Computed values

At the DD-PBE0 on HSE06 geometries level, a fluorine interstitial paired with vanadium replacing silicon in 4H-silicon carbide (P63mc) (4H polytype, charge -2, spin 1, on the hexagonal site of Si, about Cs symmetry, nucleus: Si with 4 C at 1.81 to 1.91 Å, 3.1 Å from the atom with the most spin, mean of 2 alike) (remark: the isotropic part lacks core polarization) shows an isotropic hyperfine constant a(²⁹Si) of -10.7 MHz and a b(²⁹Si) (A∥ = a + 2b) of -0.67 MHz.
At the DD-PBE0 on HSE06 geometries level, Pt on Si's site next to Te on Si's site in diamond cubic Si (Fd-3m) (charge +1, spin 1/2, about Cs symmetry, nucleus: Si with 4 Si at 2.35 to 2.37 Å, 3.88 Å from the atom with the most spin, mean of 2 alike) (remark: the isotropic part lacks core polarization) shows an isotropic hyperfine constant a(²⁹Si) of -31.3 MHz and a b(²⁹Si) (A∥ = a + 2b) of -4.83 MHz.